{"compound": "Sc4InN5", "space_group": "R-3m", "system": "+3% biaxial strain in the (0001) plane", "method": "PET-OMat-S (machine-learned potential)", "volume [Å^3/atom]": 12}
{"compound": "VSi5C6", "space_group": "P-4m2", "system": "under uniaxial strain of +2.25% in the [001] direction, other dimensions fixed", "method": "AM05", "near-Fermi-level density of states (DOS, window half-width ≈ 0.4 eV) [states/eV per atom]": 0.218}
{"compound": "cubic CaZrO3", "space_group": "Pm-3m", "method": "HSE06@PBE", "calculated band gap [eV]": 5.3}
{"compound": "Ni2CuInBi", "space_group": "P3m1", "system": "fixed Ni2AuInBi cell", "method": "GGA-PBEsol", "near-Fermi-level density of states (DOS, window half-width ≈ 0.2 eV) [states/eV per atom]": 0.371}
{"compound": "MnWSb2", "space_group": "P-3m1", "method": "RPBE", "total DOS at the Fermi energy [states/eV per atom]": 1.363, "largest local magnetic moment (spin contribution) [μB]": 3.116}
{"compound": "YScTi2O7", "space_group": "C2", "method": "GGA-PBE", "remark": "doubtful: it includes the strain energy of another functional's geometry", "E_f [eV atom⁻¹]": -3.3}
{"compound": "zinc-blende AlAs", "space_group": "F-43m", "system": "at 3 GPa", "method": "GGA-PBEsol", "orientationally averaged effective hole mass (harmonic average) [m0]": 0.246}
{"compound": "BiSBr", "system": "sheet, +1.5% biaxial strain in its plane", "method": "GGA-PBEsol", "remark": "without LO-TO splitting", "ω_max(Γ) [cm^-1]": 233}
{"compound": "ice VIII (dihydrogen monoxide)", "space_group": "I4_1/amd", "method": "HSE06@PBE", "calculated band gap [eV]": 7.3, "experiment": "H2O (ice, P63/mmc): optical gap = 7.4 eV (ultraviolet absorption edge)"}
{"compound": "RuRhCo2", "space_group": "P3m1", "method": "rSCAN", "net spin moment [μ_B/atom]": 0.9}
{"compound": "FeCo2Ni4Cu", "space_group": "Pmm2", "method": "EAM (force field)", "Voigt–Reuss–Hill shear modulus [GPa]": 69.44, "VRH Young's modulus [GPa]": 182.5, "polycrystalline Poisson's ratio ν (Hill average)": 0.314, "isotropic aggregate V_P [km/s]": 5.403, "transverse acoustic velocity v_T in polycrystalline form [km/s]": 2.812, "θ_D from the mean sound velocity [K]": 419.3}
{"compound": "Ru4Ge3Pb", "space_group": "R3", "method": "AM05", "remark": "doubtful: it includes the strain energy of another functional's geometry", "E_f [eV atom⁻¹]": 0.0}